First-principles data

Q: What does r2SCAN + T-matrix and Boltzmann transport give for Mn incorporated on the In sublattice in bixbyite indium(III) oxide (C2-symmetric In site, charge +1, 3 unpaired electrons, no free-carrier scattering) (remark: this method missed its lab check on dopants that give free carriers; the defect's scattering is probably a little low; leaves out scattering by the defect's spin or reorientation)?
A: The phonon thermal conductivity at 300 K and a defect density of 1 × 10¹⁷ cm⁻³ is 13.4 W m⁻¹ K⁻¹, the k_L (300 K, defect conc. 1e18 cm⁻³) is 13.4 W m⁻¹ K⁻¹, the phonon contribution to the thermal conductivity at 300 K with 1 × 10¹⁹ defects per cm³ is 13.3 W m⁻¹ K⁻¹, the lattice thermal conductivity at 300 K for a defect concentration of 1 × 10²⁰ cm⁻³ is 12.4 W m⁻¹ K⁻¹ and the k_L (300 K, defect conc. 1e21 cm⁻³) is 8.96 W m⁻¹ K⁻¹.

Q: What does HSE06 (partly with r2SCAN force constants) + T-matrix and Boltzmann transport give for vanadium incorporated on the Al sublattice in sapphire (aluminum oxide) (charge +2, no free-carrier scattering, averaged over directions) (remark: the same calculation in r2SCAN missed its lab check on dopants that give free carriers; the defect's scattering is probably a little low)?
A: The phonon thermal conductivity at 300 K and a defect density of 1 × 10¹⁷ cm⁻³ is 37.3 W m⁻¹ K⁻¹, the k_L (300 K, defect conc. 1e18 cm⁻³) is 37.2 W m⁻¹ K⁻¹, the phonon contribution to the thermal conductivity at 300 K with 1 × 10¹⁹ defects per cm³ is 36.4 W m⁻¹ K⁻¹, the lattice thermal conductivity at 300 K for a defect concentration of 1 × 10²⁰ cm⁻³ is 30.7 W m⁻¹ K⁻¹ and the k_L (300 K, defect conc. 1e21 cm⁻³) is 18.1 W m⁻¹ K⁻¹.

Q: What does r2SCAN + T-matrix and Boltzmann transport give for an interstitial As atom in indium gallium zinc oxide (R3m) (ordered model, charge +3, no free-carrier scattering, 1e20 defects/cm³, averaged over directions) (remark: this method missed its lab check on dopants that give free carriers; the defect's scattering is probably a little low; the real, disordered material conducts heat much less well; rough, as an atom is too loosely held to be harmonic)?
A: The κ_lat at 300 K with defect-induced IFC changes alone (defect mass set to zero) is 12.1 W m⁻¹ K⁻¹.

Task: estimate the r2SCAN + T-matrix and Boltzmann transport result for Co incorporated on the Sn sublattice in cassiterite (tin dioxide) (neutral, 1 unpaired electron, averaged over directions) (remark: this method missed its lab check; leaves out scattering by the defect's spin or reorientation).
Answer: phonon thermal conductivity at 300 K and a defect density of 1 × 10¹⁷ cm⁻³ 47.1 W m⁻¹ K⁻¹, k_L (300 K, defect conc. 1e18 cm⁻³) 47.0 W m⁻¹ K⁻¹, phonon contribution to the thermal conductivity at 300 K with 1 × 10¹⁹ defects per cm³ 46.1 W m⁻¹ K⁻¹, lattice thermal conductivity at 300 K for a defect concentration of 1 × 10²⁰ cm⁻³ 39.4 W m⁻¹ K⁻¹ and k_L (300 K, defect conc. 1e21 cm⁻³) 22.5 W m⁻¹ K⁻¹

Task: estimate the PBEsol (partly with r2SCAN force constants) + T-matrix and Boltzmann transport result for N incorporated on the Sb sublattice in zinc-blende aluminum antimonide (charge -1, 1 unpaired electron, no free-carrier scattering) (remark: the same calculation in r2SCAN missed its lab check on dopants that give free carriers; the defect's scattering is probably a little low; leaves out scattering by the defect's spin or reorientation).
Answer: phonon thermal conductivity at 300 K and a defect density of 1 × 10¹⁷ cm⁻³ 40.7 W m⁻¹ K⁻¹, k_L (300 K, defect conc. 1e18 cm⁻³) 39.9 W m⁻¹ K⁻¹, phonon contribution to the thermal conductivity at 300 K with 1 × 10¹⁹ defects per cm³ 34.5 W m⁻¹ K⁻¹, lattice thermal conductivity at 300 K for a defect concentration of 1 × 10²⁰ cm⁻³ 18.9 W m⁻¹ K⁻¹ and k_L (300 K, defect conc. 1e21 cm⁻³) 6.84 W m⁻¹ K⁻¹

Task: estimate the PBEsol (partly with r2SCAN force constants) + T-matrix and Boltzmann transport result for S incorporated on the Sb sublattice in gallium antimonide-I (charge +1, no free-carrier scattering) (remark: the same calculation in r2SCAN missed its lab check on dopants that give free carriers; the defect's scattering is probably a little low; the host's gap nearly or wholly closes in this functional).
Answer: phonon thermal conductivity at 300 K and a defect density of 1 × 10¹⁷ cm⁻³ 29.9 W m⁻¹ K⁻¹, k_L (300 K, defect conc. 1e18 cm⁻³) 29.8 W m⁻¹ K⁻¹, phonon contribution to the thermal conductivity at 300 K with 1 × 10¹⁹ defects per cm³ 28.5 W m⁻¹ K⁻¹, lattice thermal conductivity at 300 K for a defect concentration of 1 × 10²⁰ cm⁻³ 21.4 W m⁻¹ K⁻¹ and k_L (300 K, defect conc. 1e21 cm⁻³) 9.99 W m⁻¹ K⁻¹

Task: estimate the r2SCAN + T-matrix and Boltzmann transport result for Ni incorporated on the Si sublattice in 4H-silicon carbide (4H polytype, hexagonal (h) Si site, charge -2, 2 unpaired electrons, no free-carrier scattering, 1e20 defects/cm³) (remark: this method missed its lab check on dopants that give free carriers; the defect's scattering is probably a little low; leaves out scattering by the defect's spin or reorientation).
Answer: in-plane (⊥ c) lattice thermal conductivity at 300 K 182 W m⁻¹ K⁻¹ and lattice thermal conductivity along the c axis at 300 K 159 W m⁻¹ K⁻¹

Task: estimate the HSE06 (partly with r2SCAN force constants) + T-matrix and Boltzmann transport result for Hf incorporated on the Si sublattice in beta-silicon nitride (charge -2, no free-carrier scattering, 1e20 defects/cm³, averaged over directions) (remark: the same calculation in r2SCAN missed its lab check on dopants that give free carriers; the defect's scattering is probably a little low; this method makes the pure crystal's conductivity far too high).
Answer: κ_lat at 300 K with the defect modeled as a pure force-constant perturbation 77.7 W m⁻¹ K⁻¹

Task: estimate the HSE06 (partly with r2SCAN force constants) + T-matrix and Boltzmann transport result for an interstitial Fe atom in c-boron nitride (charge +1, 1 unpaired electron, no free-carrier scattering) (remark: the same calculation in r2SCAN missed its lab check on dopants that give free carriers; the defect's scattering is probably a little low; leaves out scattering by the defect's spin or reorientation; from a small supercell, whose images affect the defect strongly; rough, as a distortion around the defect is nearly unstable).
Answer: phonon thermal conductivity at 300 K and a defect density of 1 × 10¹⁷ cm⁻³ 896 W m⁻¹ K⁻¹, k_L (300 K, defect conc. 1e18 cm⁻³) 831 W m⁻¹ K⁻¹, phonon contribution to the thermal conductivity at 300 K with 1 × 10¹⁹ defects per cm³ 558 W m⁻¹ K⁻¹ and lattice thermal conductivity at 300 K for a defect concentration of 1 × 10²⁰ cm⁻³ 201 W m⁻¹ K⁻¹

Task: estimate the HSE06 (partly with r2SCAN force constants) + T-matrix and Boltzmann transport result for Na incorporated on the Ga sublattice in monoclinic gallium(III) oxide (octahedral Ga site, neutral, averaged over directions) (remark: the same calculation in r2SCAN missed its lab check; rough, as an atom is too loosely held to be harmonic).
Answer: phonon thermal conductivity at 300 K and a defect density of 1 × 10¹⁷ cm⁻³ 16.2 W m⁻¹ K⁻¹, k_L (300 K, defect conc. 1e18 cm⁻³) 16.1 W m⁻¹ K⁻¹, phonon contribution to the thermal conductivity at 300 K with 1 × 10¹⁹ defects per cm³ 14.8 W m⁻¹ K⁻¹, lattice thermal conductivity at 300 K for a defect concentration of 1 × 10²⁰ cm⁻³ 9.96 W m⁻¹ K⁻¹ and k_L (300 K, defect conc. 1e21 cm⁻³) 4.11 W m⁻¹ K⁻¹

Q: What does r2SCAN + T-matrix and Boltzmann transport give for Zr incorporated on the In sublattice in w-indium nitride (charge +1, no free-carrier scattering, averaged over directions) (remark: this method missed its lab check on dopants that give free carriers; the defect's scattering is probably a little low)?
A: The phonon thermal conductivity at 300 K and a defect density of 1 × 10¹⁷ cm⁻³ is 118 W m⁻¹ K⁻¹, the k_L (300 K, defect conc. 1e18 cm⁻³) is 117 W m⁻¹ K⁻¹, the phonon contribution to the thermal conductivity at 300 K with 1 × 10¹⁹ defects per cm³ is 110 W m⁻¹ K⁻¹, the lattice thermal conductivity at 300 K for a defect concentration of 1 × 10²⁰ cm⁻³ is 83.2 W m⁻¹ K⁻¹ and the k_L (300 K, defect conc. 1e21 cm⁻³) is 41.9 W m⁻¹ K⁻¹.

Q: What does r2SCAN + T-matrix and Boltzmann transport give for Ru incorporated on the Al sublattice in zinc-blende aluminum phosphide (F-43m) (charge +1, no free-carrier scattering, 1e20 defects/cm³) (remark: this method missed its lab check on dopants that give free carriers; the defect's scattering is probably a little low)?
A: The lattice thermal conductivity at 300 K with a boundary scattering length of 20 nm is 10.9 W m⁻¹ K⁻¹, the lattice thermal conductivity at 300 K with a boundary scattering length of 100 nm is 21.3 W m⁻¹ K⁻¹ and the lattice thermal conductivity at 300 K with a boundary scattering length of 1000 nm is 34.3 W m⁻¹ K⁻¹.